non-crystalline HfO2 with 6.7 surface OH groups per square nanometer, reaction O-H* + HfCpCl3 → O-Hf(C5H5)Cl2* + HCl (HfCpCl3 = trichloro(cyclopentadienyl)hafnium) at a full inhibitor layer of acetylacetone (enol) (bound by Hacac + OH* → C5H7O2* + H2O; 3.3 per nm²), less one molecule per cell,, 1.19 nm² surface unit cell
functional: rev-vdW-DF2//r²SCAN+rVV10
remark: not checked against measurements; one patch of a glass that a learned potential made; the inhibitors move aside, over an unknown barrier
reaction energy (from the separated reactants to the separated products): 0.55 eV

clean Cu(111), (1,3-cyclohexadiene)(methylcyclopentadienyl)iridium adsorbed, 0.88 nm² surface unit cell
functional: rev-vdW-DF2//r²SCAN+rVV10
remark: this method missed its lab check on desorption
molecular adsorption energy (negative if bound): -0.67 eV

clean Mo(110), reaction MoF6 → MoF4* + F* + F* at a full inhibitor layer of ethanol (bound by EtOH → C2H5O* + ½ H2; 5.9 per nm²), less one molecule per cell,, 1.54 nm² surface unit cell
functional: rev-vdW-DF2//r²SCAN+rVV10
remark: not checked against measurements; the inhibitors move aside, over an unknown barrier; the reference layer relaxed to a lower form
transition-state energy (relative to the separated reactants): -2.32 eV
activation barrier (from the adsorbed state): 0.68 eV
reaction energy (from the separated reactants to the adsorbed products): -3.23 eV

clean Ir(111), MoO2Cl2 adsorbed on a full inhibitor layer of (dimethylamino)trimethylsilane (bound by SiMe3(NMe2) → SiC5H14N* + ½ H2; 1.9 per nm²), 1.59 nm² surface unit cell
functional: transition-state theory on rev-vdW-DF2//r²SCAN+rVV10
remark: not checked against measurements; with estimated vibrations
log10 of the rate constant of molecular desorption in s⁻¹ (250 °C): 12.9

clean W(110), reaction Hf(NMe2)4 → Hf(NMe2)3* + NMe2* (Hf(NMe2)4 = tetrakis(dimethylamido)hafnium) at a full inhibitor layer of (3-aminopropyl)triethoxysilane (bound by APTES → SiC7H18NO2* + C2H5O*; 1.3 per nm²), 1.48 nm² surface unit cell
functional: optB88-vdW//r²SCAN+rVV10
remark: not checked against measurements; an unconfirmed saddle; its electronic state is in doubt; the reference layer relaxed to a lower form
activation barrier (from the adsorbed state): 2.92 eV

AlN(0001), with NH2 on three in four of the top Al atoms and NH3 on the rest, carrying the product of Mo(MeCp)(CO)2(NO) → Mo(MeCp)(CO)(NO)* + CO, reaction Mo(MeCp)(CO)(NO)* + H2 → MoH(CO)(NO)* + MeCpH, 1.00 nm² surface unit cell
functional: rev-vdW-DF2//r²SCAN+rVV10
remark: not checked against measurements; other bonds change too; the polar slab has an unscreened field; the reference surface relaxed to a lower form
reaction energy (from the separated reactants to the adsorbed products): 0.94 eV
desorption energy of the gaseous product: 0.80 eV

TiN (100), bare, reaction Ru(tmm)(CO)3 → Ru(tmm)(CO)2* + CO* (Ru(tmm)(CO)3 = tricarbonyl(trimethylenemethane)ruthenium) at a full inhibitor layer of butanoic acid (bound by nPrCOOH → C4H7O2* + ½ H2; 5.6 per nm²), 1.78 nm² supercell, gas pressure 10 Pa
functional: transition-state theory on rev-vdW-DF2//r²SCAN+rVV10
remark: not checked against measurements; from a constrained structure, not a true saddle; its electronic state is in doubt; with estimated vibrations
Arrhenius activation energy of the reaction from the adsorbed state (250 °C): 5.00 eV
log10 of the rate constant of the reaction from the adsorbed state in s⁻¹ (250 °C): -36.8

methylated amorphous SiO2 (a model of SiOCH), with 2.8 Si-CH3 and 1.4 OH per nm², tricarbonyl(trimethylenemethane)ruthenium adsorbed on a full inhibitor layer of (3-aminopropyl)triethoxysilane (bound by APTES + H* → SiC7H18NO2* + C2H6O; 0.7 per nm²), 1.45 nm² cell
functional: r²SCAN+rVV10
remark: not checked against measurements; one patch of a glass that a learned potential made; the slab may have a lower form
molecular adsorption energy (negative if bound): -0.66 eV

clean Ru(0001), reaction Ru(tmm)(CO)3 → Ru(tmm)(CO)2* + CO* (Ru(tmm)(CO)3 = tricarbonyl(trimethylenemethane)ruthenium) at a full inhibitor layer of imidazole (bound by imidazole → C3H3N2* + ½ H2; 4.4 per nm²), 1.57 nm² supercell, gas pressure 10 Pa
functional: transition-state theory on rev-vdW-DF2//r²SCAN+rVV10
remark: not checked against measurements; a spectator ligand has slipped on or left its metal; the inhibitors move aside, over an unknown barrier; with estimated vibrations
log10 of the net rate per site in s⁻¹, ignoring competing reactions (150 °C): -24.6
log10 of the net rate per site in s⁻¹, ignoring competing reactions (250 °C): -20.1
log10 of the net rate per site in s⁻¹, ignoring competing reactions (350 °C): -17.1

bare Si0.5Ge0.5(100), with buckled dimers (p(2×2)), reaction Si3H8 → SiH(SiH3)2* + H*, 1.22 nm² cell
functional: HSE06-D3(BJ)//r²SCAN+rVV10
remark: not checked against measurements; one random arrangement of the alloy
reaction energy (from the separated reactants to the adsorbed products): -2.75 eV

amorphous TiO2 with 4.1 OH per nm², reaction O-[C3H9Si]* + TiCl4 → O-TiCl3* + [C3H9Si]Cl at a full inhibitor layer of (dimethylamino)trimethylsilane (bound by SiMe3(NMe2) + H* → SiC3H9* + C2H7N; 3.4 per nm²), less one molecule per cell,, 1.46 nm² cell, gas at 10 Pa
functional: transition-state theory on ωB97M-V//r²SCAN+rVV10
remark: not checked against measurements; one patch of a glass that a learned potential made; with estimated vibrations
log10 of the rate constant of the reaction from the adsorbed state in s⁻¹ (250 °C): -0.1

hydroxylated monoclinic ZrO2(-111), with 4.5 bridging OH per nm², carrying the product of O-H* + MoOCl4 → O-MoOCl3* + HCl, reaction MoOCl3* + H2 → MoHCl3(OH)*, 1.33 nm² surface unit cell
functional: optB88-vdW//r²SCAN+rVV10
remark: not checked against measurements
activation barrier (from the adsorbed state): 2.08 eV
transition-state energy (relative to the separated reactants): 1.91 eV
reaction energy (from the separated reactants to the adsorbed products): 0.80 eV